{"formula": "Mn3Ru3BAs2", "sg": "#189", "case": "transition: Curie", "xc": "PBE linear response, mean field", "mean-field Curie temperature by linear response [K]": 640}
{"formula": "MnFeGaO4", "sg": "#74", "case": "transition: Curie", "xc": "r2SCAN linear response, mean field", "mean-field Curie temperature by linear response [K]": 675}
{"formula": "hcp cobalt metal", "sg": "#194", "case": "transition: Curie", "xc": "PBE linear response, mean field", "mean-field Curie temperature by linear response [K]": 1899}
{"formula": "Fe3PdN", "sg": "Pm-3m", "case": "transition: Curie", "xc": "PBE linear response, mean field", "mean-field Curie temperature by linear response [K]": 1230}
{"formula": "Mn2RuP2", "sg": "P42/nmc", "case": "transition: Curie", "xc": "PBE linear response, mean field", "mean-field Curie temperature by linear response [K]": 1265}
{"formula": "CuMnOF2", "sg": "#5", "case": "transition: Curie", "xc": "r2SCAN+U linear response", "mean-field Curie temperature by linear response [K]": 431, "Curie-Weiss temperature by linear response [K]": -106, "magnon bandwidth by linear response [meV]": 292}
{"formula": "Ni11Fe4S16", "sg": "#164", "case": "transition: Curie", "xc": "r2SCAN linear response", "mean-field Curie temperature by linear response [K]": 863}
{"formula": "FeOsO4", "sg": "#13", "case": "transition: Curie", "xc": "r2SCAN linear response", "mean-field Curie temperature by linear response [K]": 1142, "Curie-Weiss temperature by linear response [K]": 1142, "magnon bandwidth by linear response [meV]": 200, "spin-wave stiffness by linear response [meV Å²]": 1139}
{"formula": "NbMn2Co4Ge", "sg": "#123", "case": "transition: Curie", "xc": "PBE linear response, mean field", "mean-field Curie temperature by linear response [K]": 1224}
{"formula": "La2MnFeO6", "sg": "#2", "case": "transition: Curie", "xc": "r2SCAN+U linear response", "mean-field Curie temperature by linear response [K]": 462, "Curie-Weiss temperature by linear response [K]": -191, "magnon bandwidth by linear response [meV]": 82, "spin-wave stiffness by linear response [meV Å²]": 246}
{"formula": "Cu3Ge4ReO12", "sg": "#148", "case": "transition: Curie", "xc": "r2SCAN linear response, mean field", "mean-field Curie temperature by linear response [K]": 408}
{"formula": "Fe3Rh", "sg": "Pm-3m", "case": "transition: Curie", "xc": "PBE linear response, mean field", "mean-field Curie temperature by linear response [K]": 1476}